{"formula": "zirconium silicate", "sg": "I41/amd, no. 141", "case": "P–Y complex (P(Si)–Y(Zr)), q = 0, C2v", "xc": "r²SCAN", "average distance between the defect P atom and 4 neighboring O atoms [angstrom]": 1.536, "total spin magnetic moment [μ_B]": 0}